Q³ α-cristobalite SiO$_2$(101) surface (4.9 SiOH nm⁻²), band of the Ru-C stretch of CH bonded to two C and Ru (one mode per cell) at the reacting site before the step O-Ru(C5H5)* + H2O → O-Ru(OH)* + CpH (earlier: RuCp2 binds at O-H and loses Cp as CpH), slab model with a cell area of 1.6 nm² | GGA-PBEsol (remark: such values missed their lab check in r2SCAN+rVV10; less sure, as it couples to atoms that were held) | harmonic vibrational frequency 462 cm-1